Simulation summary

[rMS-RPBEl] SnIn2AgAu2 (P-4m2), -0.75% (001) biaxial strain: density of states within about 0.2 eV of the Fermi level = 0.344 states/eV per atom, mean in-plane stress, positive in tension = -0.383 GPa
[rSCAN] AgOsY2C (P4/mmm): density of states within about 0.2 eV of the Fermi level = 0.414 states/eV per atom